PET-OMat-S (machine-learned potential) predicts that a neutral Th vacancy (20-fold site) in Th2Ni17 (P63/mmc) (38-atom cell, Th-rich) has an energy of formation of 5.79 eV.
r²SCAN gives a neutral gallium vacancy (V(Ga)) (next to 1 Ga and 3 Se) in a sheet of Ga2SeTe (vs. pure elements, 64 atoms/cell) (remark: doubtful: it includes the strain energy of another functional's geometry) an energy of formation of 2.94 eV.
r²SCAN gives a neutral native tungsten interstitial (W(i)) in trigonal Mo3Se4Te4W (P3m1, No. 156) (vs. pure elements, 36 atoms/cell) (remark: doubtful: it includes the strain energy of another functional's geometry) an energy of formation of 3.60 eV.
GGA-PBE predicts that neutral interstitial oxygen (O(i)) in t-tellurium (vs. pure elements, 27 atoms/cell) (remark: doubtful: it includes the strain energy of another functional's geometry) has an energy of formation of -0.47 eV.
PET-OMat-S (machine-learned potential) gives a neutral native carbon interstitial (C(i)) in hexagonal AlCMoNb (P-6m2, No. 187) (vs. pure elements, 32 atoms/cell) an energy of formation of 1.04 eV.
GGA-PBEsol gives a neutral molybdenum vacancy (V(Mo)) in MAX-phase CGaMo2 (vs. pure elements, 32 atoms/cell) an energy of formation of 1.41 eV.
r2SCAN+rVV10 gives neutral antisite molybdenum on the selenium sublattice (Mo(Se)) (site 3 of 3) in trigonal Mo4SSe3Te4 (P3m1, No. 156) (vs. pure elements, 48 atoms/cell) an energy of formation of 5.09 eV.
GGA-PBEsol gives a neutral Ca vacancy in CaZn2Sb2 (P-3m1) (30-atom cell, from the pure elements) an energy of formation of 2.90 eV.